Calculated properties

| Crystal | Space group | Theory | Calculated band gap [eV] |
|---|---|---|---|
| NaPd3S4 | Pm-3n | r2SCAN | 0.00 |
| Mg₃Al₂Se₆ | R3 | HSE06 | 3.16 |